amorphous InGaZnO_x (In/Ga/Zn molar ratio 4/2/3), O vacancy holding one H (charge 0; as H on metal; the missing O was bonded to 2 In and 1 Zn; nearest metals Zn at 1.8 Å, In at 1.8 Å, In at 3.3 Å, Ga at 3.5 Å and In at 3.5 Å)
functional: r2SCAN
remark: not checked against measurements; a learned potential made the glass; it may ionize in a larger cell; this form is never the stable one in HSE06
rms EPR linewidth ΔB$_{rms}$ (whole pattern, In, Ga and H hyperfine structure): 462.1 mT
standard deviation of the full EPR spectrum due to In, Ga and H hyperfine splittings excluding the largest-contributing nucleus: 23.3 mT
spin participation ratio (as a fraction of a cell of about 170 atoms): 0.042

amorphous InGaZnO_x (In/Ga/Zn molar ratio 1/3/6), O vacancy holding one H (charge 0; as H on metal; the missing O was bonded to 2 Ga and 1 Zn; nearest metals Ga at 1.7 Å, Zn at 2.0 Å, Ga at 2.3 Å, Zn at 3.2 Å and Ga at 3.3 Å)
functional: r2SCAN
remark: not checked against measurements; a learned potential made the glass; this form is never the stable one in HSE06
rms EPR linewidth ΔB$_{rms}$ (whole pattern, In, Ga and H hyperfine structure): 27.4 mT
standard deviation of the full EPR spectrum due to In, Ga and H hyperfine splittings excluding the largest-contributing nucleus: 10.0 mT
spin participation ratio (as a fraction of a cell of about 150 atoms): 0.051

amorphous GaZnO_x (Ga/Zn = 5/1), O vacancy with one H 2.3 Å away (charge 0; as H on metal; the missing O was bonded to 3 Ga; the metals nearest to the vacant site are Ga at 1.6 Å, Ga at 1.7 Å, Ga at 1.9 Å, Zn at 3.2 Å and Ga at 3.3 Å)
functional: r2SCAN
remark: not checked against measurements; a learned potential made the glass; this form is never the stable one in HSE06
rms EPR linewidth ΔB$_{rms}$ (whole pattern, In, Ga and H hyperfine structure): 71.5 mT
standard deviation of the full EPR spectrum due to In, Ga and H hyperfine splittings excluding the largest-contributing nucleus: 29.0 mT
spin participation ratio (as a fraction of a cell of about 170 atoms): 0.045

amorphous InGaZnO_x (In/Ga/Zn molar ratio 3/1/2), O vacancy with one H 3.6 Å away (charge 0; as H on metal; the missing O was bonded to 3 In and 1 Ga; the metals nearest to the vacant site are Zn at 1.7 Å, Ga at 1.8 Å, In at 2.5 Å, Zn at 2.9 Å and Zn at 3.5 Å)
functional: HSE06 on r2SCAN geometries
remark: not checked against measurements; a learned potential made the glass; this form is never the stable one in HSE06
rms EPR linewidth ΔB$_{rms}$ (whole pattern, In, Ga and H hyperfine structure): 66.9 mT
standard deviation of the full EPR spectrum due to In, Ga and H hyperfine splittings excluding the largest-contributing nucleus: 17.8 mT
spin participation ratio (as a fraction of a cell of about 170 atoms): 0.041

amorphous InZnO_x (In/Zn = 1/2), O vacancy holding one H (charge 0; as H on metal; the missing O was bonded to 1 In and 3 Zn; nearest metals Zn at 2.0 Å, Zn at 2.3 Å, Zn at 2.3 Å, In at 2.4 Å and Zn at 2.7 Å)
functional: LAK on r2SCAN geometries
remark: not checked against measurements; a learned potential made the glass; it may ionize in a larger cell; this form is never the stable one in HSE06
rms EPR linewidth ΔB$_{rms}$ (whole pattern, In, Ga and H hyperfine structure): 5.0 mT
standard deviation of the full EPR spectrum due to In, Ga and H hyperfine splittings excluding the largest-contributing nucleus: 4.2 mT
spin participation ratio (as a fraction of a cell of about 160 atoms): 0.051

amorphous InZnO_x (In/Zn = 2/1), O vacancy with one H 3.3 Å away (charge 0; as H on metal; the missing O was bonded to 1 In and 2 Zn; the metals nearest to the vacant site are In at 2.0 Å, In at 2.0 Å, In at 2.6 Å, In at 2.7 Å and In at 3.8 Å)
functional: r2SCAN
remark: not checked against measurements; a learned potential made the glass; it may ionize in a larger cell; this form is never the stable one in HSE06
rms EPR linewidth ΔB$_{rms}$ (whole pattern, In, Ga and H hyperfine structure): 227.8 mT
standard deviation of the full EPR spectrum due to In, Ga and H hyperfine splittings excluding the largest-contributing nucleus: 134.5 mT
spin participation ratio (as a fraction of a cell of about 170 atoms): 0.068